Calculated properties

According to HSE06@PBE, In2Ga2Al2SbAs5 (space group C2) has a computed band gap of 0.96 eV. According to LDA, the (010) face of orthorhombic PtSi (space group Pnma, No. 62) (9.1 Å slab) has a density of states within about 0.2 eV of the Fermi level of 0.371 states/eV per atom. According to Stillinger-Weber (force field), orthorhombic ordered Hg0.8Zn0.2Te (space group Imm2, No. 44) (remark: without LO-TO splitting) has a top optical phonon of 257 cm-1. At the HSE06 level, a two-dimensional (2D) nanosheet of Bi2 Se3 shows an electron affinity of 4.88 eV.